Calculated properties

formula	symmetry	system	method	remark	result
Pt7Ag5	P2/m	-	DFT-r2SCAN	-	density of states N(E) averaged over approximately EF ± 0.4 eV 0.795 states/eV per atom
D022 VAl3	I4/mmm	Re at the Al position (Re_Al) (site 2 of 2), 1 in every 27 substituted	r2SCAN-L	-	density of states N(E) averaged over approximately EF ± 0.4 eV 0.446 states/eV per atom
IrNi5	Amm2	-	DFT-PBEsol	-	density of states N(E) averaged over approximately EF ± 0.4 eV 1.617 states/eV per atom; spin polarization ratio near the Fermi energy -45.07 %; highest spin magnetic moment among all atomic sites 0.780 μ_B
Hf2PSe2	R-3m	Zr at the Hf position (ZrHf), 1 in every 14 substituted	DFT-r2SCAN	-	density of states N(E) averaged over approximately EF ± 0.4 eV 0.278 states/eV per atom
Hf4FePt	P4/mcc	neutral vacancy on the Pt sublattice (VPt), 24-atom host supercell	DFT-HSE06	-	density of states N(E) averaged over approximately EF ± 0.4 eV 0.761 states/eV per atom
Pt2Te	C2/m	Pb at the Pt position (PbPt) (8-fold site), 1 in every 24 substituted	DFT-PBEsol	-	density of states N(E) averaged over approximately EF ± 0.4 eV 0.463 states/eV per atom
LaRu2AlO6	Pmn2_1	Y at the La position (YLa), 1 in every 4 substituted	DFT-HSE06	doubtful: the average over energy may be far from the value at the Fermi level itself, and can even change the other way	density of states N(E) averaged over approximately EF ± 0.4 eV 0.141 states/eV per atom
Hf2MoGa5	I4/mmm	neutral Ga vacancy (next to 6 Ga, 4 Hf and 2 Mo), 32-atom cell	SOGGA11	-	density of states N(E) averaged over approximately EF ± 0.4 eV 0.492 states/eV per atom